We ran r²SCAN ΔSCF on an In atom (neighbours O at 2.15, 2.19, 2.20 and 2.20 Å; H at 1.74 Å; nearest metal Zn at 3.08 Å; 1.74 Å from the defect) at an O vacancy with one H 3.7 Å away (charge -1; as H on metal; the missing O was bonded to 1 In and 2 Zn; the metals nearest to the vacant site are Zn at 1.7 Å, In at 1.8 Å, Zn at 1.8 Å, Zn at 3.0 Å and In at 3.4 Å) in amorphous ternary oxide containing indium and zinc in a mole ratio of 2 to 1 (remark: not checked against measurements; a learned potential made the glass; it may ionize in a larger cell; metals trap two of the electrons, and in HSE06 such forms are almost never as stable as charge +1; without the cell's charged background, about 0.2 eV higher per unit of positive charge) and found that its In 3d XPS binding energy shift vs. the mean over In atoms in the defect-free film is 0.06 eV.

We ran LAK ΔSCF on r²SCAN geometries on an In atom (with a share of the trapped electrons; neighbours O at 2.14, 2.26, 2.27 and 2.34 Å; nearest metal In at 3.00 Å; 4.72 Å from the defect) at interstitial H (charge -1; as a hydroxyl; nearest metals In at 2.4 Å, Zn at 2.4 Å, In at 2.5 Å, Ga at 2.6 Å and In at 3.1 Å) in amorphous phase of In-Ga-Zn-O with 3:2:1 cation stoichiometry (remark: not checked against measurements; a learned potential made the glass; metals trap two of the electrons, and in HSE06 such forms are almost never as stable as charge +1; without the cell's charged background, about 0.2 eV higher per unit of positive charge) and found that its In 3d XPS binding energy shift vs. the mean over In atoms in the defect-free film is -0.35 eV.

When an In atom (neighbours O at 2.05, 2.12, 2.16, 2.18 and 2.20 Å; nearest metal In at 3.17 Å; 2.13 Å from the defect) at an O vacancy (charge +2; the missing O was bonded to 4 In; nearest metals In at 2.1 Å, In at 2.1 Å, In at 2.6 Å, In at 3.0 Å and In at 3.5 Å) in amorphous In₂O₃ is calculated with LAK ΔSCF on r²SCAN geometries (remark: not checked against measurements; a learned potential made the glass; without the cell's charged background, about 0.2 eV higher per unit of positive charge), the In 3d XPS binding energy shift vs. the mean over In atoms in the defect-free film is 0.13 eV.

We ran r²SCAN ΔSCF on an In atom (neighbours O at 2.09, 2.14, 2.17, 2.20 and 2.36 Å; H at 1.95 Å; nearest metal Ga at 3.06 Å; 1.95 Å from the defect) at an O vacancy holding one H (charge +1; as H on metal; the missing O was bonded to 4 In; nearest metals In at 2.2 Å, In at 2.2 Å, In at 2.5 Å, In at 2.6 Å and Ga at 3.6 Å) in amorphous ternary oxide containing indium and gallium in a mole ratio of 2 to 1 (remark: not checked against measurements; a learned potential made the glass; without the cell's charged background, about 0.2 eV higher per unit of positive charge) and found that its In 3d XPS binding energy shift vs. the mean over In atoms in the defect-free film is 0.22 eV.

When an In atom (neighbours O at 2.13, 2.15, 2.16 and 2.32 Å; H at 1.75 Å; nearest metal Ga at 3.00 Å; 1.75 Å from the defect) at an O vacancy holding one H (charge -1; as H on metal; the missing O was bonded to 1 In, 1 Ga and 1 Zn; nearest metals Ga at 1.5 Å, Zn at 1.7 Å, In at 2.3 Å, Zn at 3.0 Å and Zn at 3.3 Å) in low-density amorphous InGaZnO₄ (5.24 g/cm³) is calculated with LAK ΔSCF on r²SCAN geometries (remark: not checked against measurements; a learned potential made the glass; it may ionize in a larger cell; metals trap two of the electrons, and in HSE06 such forms are almost never as stable as charge +1; without the cell's charged background, about 0.2 eV higher per unit of positive charge), the In 3d XPS binding energy shift vs. the mean over In atoms in the defect-free film is -0.49 eV.

When an In atom (with a share of the trapped electrons; neighbours O at 2.16, 2.28 and 2.52 Å; nearest metal Ga at 3.02 Å; 2.48 Å from the defect) at interstitial H (charge -1; as a hydroxyl; nearest metals In at 2.5 Å, Zn at 2.6 Å, In at 2.7 Å, In at 2.7 Å and Zn at 2.8 Å) in amorphous phase of In-Ga-Zn-O with 1:2:1 cation stoichiometry is calculated with HSE06 ΔSCF on r²SCAN geometries (remark: not checked against measurements; a learned potential made the glass; it may ionize in a larger cell; metals trap two of the electrons, and in HSE06 such forms are almost never as stable as charge +1; includes a lasting rearrangement of the glass; without the cell's charged background, about 0.2 eV higher per unit of positive charge), the In 3d XPS binding energy shift vs. the mean over In atoms in the defect-free film is -0.59 eV.

We ran HSE06 ΔSCF on r²SCAN geometries on an In atom (neighbours O at 2.09, 2.21, 2.21, 2.23 and 2.37 Å; H at 1.88 Å; nearest metal Zn at 2.95 Å; 1.88 Å from the defect) at an O vacancy holding one H (charge -1; as H on metal; the missing O was bonded to 2 In, 1 Ga and 1 Zn; nearest metals In at 2.0 Å, In at 2.2 Å, Zn at 2.5 Å, Ga at 3.0 Å and Zn at 3.1 Å) in amorphous phase of In-Ga-Zn-O with 2:1:3 cation stoichiometry (remark: not checked against measurements; a learned potential made the glass; metals trap two of the electrons, and in HSE06 such forms are almost never as stable as charge +1; without the cell's charged background, about 0.2 eV higher per unit of positive charge) and found that its In 3d XPS binding energy shift vs. the mean over In atoms in the defect-free film is 0.06 eV.

We ran r²SCAN ΔSCF on an In atom (with a share of the trapped electrons; neighbours O at 2.15, 2.17 and 2.26 Å; nearest metal Zn at 2.52 Å; 2.68 Å from the defect) at interstitial H (charge -1; as a hydroxyl; nearest metals In at 2.4 Å, In at 2.7 Å, In at 2.7 Å, In at 3.0 Å and Ga at 3.2 Å) in amorphous phase of In-Ga-Zn-O with 3:1:1 cation stoichiometry (remark: not checked against measurements; a learned potential made the glass; the structure isn't a minimum in HSE06; it may ionize in a larger cell; metals trap two of the electrons, and in HSE06 such forms are almost never as stable as charge +1; without the cell's charged background, about 0.2 eV higher per unit of positive charge) and found that its In 3d XPS binding energy shift vs. the mean over In atoms in the defect-free film is -0.31 eV.